DFT results

intermetallic Lu3In5 in Cmmm by DFT-PBEsol → formation energy from the elements -0.4 eV per atom
Cu2InAlO4 (copper indium aluminum oxide) in P2/m by DFT-PBEsol → formation energy from the elements -1.6 eV per atom
intermetallic RePd5Sn in P4/mmm by DFT (r2SCAN) → formation energy from the elements 0.0 eV per atom
intermetallic VCr7 in I4/mmm by r2SCAN+rVV10 (remark: doubtful: the reference from which the result counts may be unsound) → formation energy from the elements 0.2 eV per atom
Cd2Hg4S3Se3 in P3m1 by PET-MAD-S 1.6+D3(BJ) (machine-learned potential) → formation energy from the elements -0.4 eV per atom
AcInOSe2 in P4/nmm by hybrid DFT (HSE06) → formation energy from the elements -1.9 eV per atom
NbFe2B4 (niobium iron boride) in Immm by DFT (r2SCAN) (remark: doubtful: it includes the strain energy of another functional's geometry) → formation energy from the elements -0.4 eV per atom
MgZnMo2O8 (magnesium zinc molybdenum oxide) in P2 by DFT (LDA) → formation energy from the elements -2.6 eV per atom
Cs2PoI6 in Fm-3m by optB88-vdW (remark: doubtful: it includes the strain energy of another functional's geometry) → formation energy from the elements -1.3 eV per atom
Cs3TcO4 (cesium technetium oxide) in I-42m by DFT (r2SCAN) → formation energy from the elements -1.7 eV per atom
NaCaCoH6 (sodium calcium cobalt hydride) in F-43m by MACE-MPA-0 (machine-learned potential) → formation energy from the elements -0.5 eV per atom
intermetallic Co2Fe5Pd in Imm2 by DFT-PBEsol → formation energy from the elements 0.2 eV per atom
Fe7TlN2 in P4/mmm by DFT (LDA) (remark: doubtful: it includes the strain energy of another functional's geometry) → formation energy from the elements -0.2 eV per atom
Cd5STe4 in R-3m by DFT-PBEsol → formation energy from the elements -0.3 eV per atom
Rb2TaSBr5 in I4mm by DFT-PBEsol → formation energy from the elements -1.4 eV per atom
K2CrSe2 (potassium chromium selenide) in Ibam by PET-OMat-S (machine-learned potential) (remark: not the ground state) → formation energy from the elements -0.8 eV per atom